Compound; Space group; System; Method; Remark; Result; measured
K2N2O5; P1; V_O (q = 0) (site 5 of 5), cell size N_atoms = 54; SCAN+rVV10; -; "net spin moment of the cell 2.002 μB; largest spin moment on one atom 0.915 μB"; -
(11-20) ZnMg5 surface; P-6m2; 4.7-Å-thick slab; HSE06; -; work function 3.60 eV; -
BaNaBO3; C2/m; V_Na (q = 0) (site 2 of 2), relative to the pure elements, supercell of 48 atoms; HSE06; doubtful: it includes the strain energy of another functional's geometry; defect formation energy 4.69 eV; -
Ga5AlSi6P6; Cm; -; HSE06; -; volume 20.3 Å³/atom; -
ZrTl2Br6; -; film, in (001) orientation,, around 12 Å in thickness, indices relative to the ordered structure's axes, outermost Br exchanged for I; HSE06; -; calculated smallest direct gap 3.306 eV; -
Zn6MgO7; I-4m2; Fe_Zn (site 3 of 3), 8.33% Fe doping; HSE06; -; "net spin moment of the cell 4 μB; largest spin moment on one atom 3.424 μB"; -
MnCu3LiSe4; P-43m; Fe_Mn, substituted fraction x = 1/4; r2SCAN; -; "density of states within about 0.4 eV of the Fermi level 0.462 states/eV per atom; spin polarisation near the Fermi level 59.84 %; net spin moment of the cell 13.01 μB; largest spin moment on one atom 3.772 μB"; -
Sc7Ge2Te2; Imm2; -; r2SCAN; -; volume 22.5 Å³/atom; -
(100) LiRbBr2 surface; Immm; 10.7-Å-thick slab; HISS; -; electron affinity 1.60 eV; -
Al4CuMn3; P4/mmm; Cd_Mn (site 2 of 2), substituted fraction x = 1/12; PBEsol; -; "lattice constant a 2.772 Å; lattice constant c 13.57 Å; mean distance from the doped site to its 12 nearest neighbours 2.733 Å; change in volume per atom 2.257 %"; -
TlMgCsF4; I4mm; -; GAM; -; hole mass (harmonic mean over directions) 1.409 m_e; -
AuZr2HfN; P4/mmm; -; r2SCAN; -; "density of states within about 0.4 eV of the Fermi level 0.587 states/eV per atom; shear modulus (Hill average) 85.09 GPa; Young's modulus (Hill average) 219.7 GPa; energy of mixing from Hf3AuN and Zr3AuN in the Pm-3m structure -0.283 meV/atom; Poisson's ratio (Hill average) 0.291; longitudinal speed of sound in a polycrystal 5.130 km/s"; -
B2 InPd; -; Sb_In, substituted fraction x = 1/16; SG4; doubtful; substitution energy 0.55 eV; -
Be4Sn4P4BiSb3; P1; -; MACE-MPA-0 (machine-learned potential); -; energy of formation -0.07 eV/atom; -
Fr3TeSe; P3; -; DD-r2SCANH; -; "calculated widest gap near the Fermi level 2.727 eV; calculated gap between filled and empty levels 2.727 eV"; -
YRh2Sn; I4/mmm; -; PBEsol; -; bulk modulus 154 GPa; -
PdBaCl4; Pbcn; Sb_Pd, substituted fraction x = 1/4; PBEsol; -; substitution energy -0.11 eV; -
Cd4Mg2Se5Te; P1; P_Se (site 5 of 5), substituted fraction x = 1/20; r2SCAN+D3(BJ)-ATM; -; "calculated widest gap near the Fermi level 1.397 eV; calculated gap between filled and empty levels 0.000 eV"; -
SnIr4Sr2Sb3; P-4m2; V_Sb (q = 0) (4-fold site), relative to the pure elements, supercell of 30 atoms; MACE-MPA-0 (machine-learned potential); -; defect formation energy 2.38 eV; -
trirutile VTa2O6; -; Pt_Ta, substituted fraction x = 1/8; vdW-DF2; "not the ground state; doubtful: the moment doesn't fit the electron count, so bands are partly filled on this k-mesh"; "net spin moment of the cell 10.33 μB; largest spin moment on one atom 2.195 μB"; -
GaNbF6; -; film, in (001) orientation,, around 13 Å in thickness, indices relative to the ordered structure's axes, outermost F exchanged for Cl; WC; -; ionization energy 7.26 eV; -
W2VSi6; C222; -; r2SCAN; -; calculated band gap 0.00 eV; -
Cd2HgZnSe4; Amm2; neutral Hg vacancy, 32-atom cell, from the pure elements; PBEsol; -; defect formation energy 2.14 eV; -
ZnY3; P4/mmm; Ga_Zn, substituted fraction x = 1/8; HSE06; -; substitution energy -0.64 eV; -
monoclinic WO3; P21/c; Sn substituting for W (site 1 of 2), 1 in 8; r2SCAN; doubtful: the k-mesh, or the interpolation on it, may be too coarse; "net spin moment of the cell 2 μB; largest spin moment on one atom 0.209 μB"; -
Bi2ScSe4Cl; C2/m; -; HSE06; -; calculated band gap 1.77 eV; -
Cu3Ge; Pm-3m; (111) surface, 14.8 Å film; r2SCAN; -; work function 4.78 eV; Cu3Ge (Pmmn): work function = 4.47 eV (epitaxial film on sapphire, average value, Kelvin probe force microscopy)
MgYIn; P31m; Cd substituting for Mg, 1 in 9; r2SCAN; doubtful: it includes the strain energy of another functional's geometry; substitution energy -0.08 eV; -
Mn2RuZnN; P4/mmm; Co substituting for Zn, 1 in 8; HISS; -; "net spin moment of the cell 5.315 μB; largest spin moment on one atom 3.538 μB"; -
Sn2Pd3S2; I213; Sb_Sn, substituted fraction x = 1/8; PBEsol; -; density of states within about 0.4 eV of the Fermi level 0.360 states/eV per atom; -
Cu5AgNi; I4mm; -; r2SCAN; -; density of states within about 0.4 eV of the Fermi level 0.512 states/eV per atom; -
Mo5Se8Te2; -; 2D form; HSE06@PBE; -; electron affinity 3.50 eV; -